{"formula": "Sr2Cu3AgTe4", "sg": "C222", "xc": "revTPSS", "hole conductivity effective mass (directional harmonic mean) [m_e]": 0.473}
{"formula": "AlInW2O8", "sg": "P-3m1", "xc": "DFT-PBEsol", "remark": "doubtful", "hole conductivity effective mass (directional harmonic mean) [m_e]": 2.889}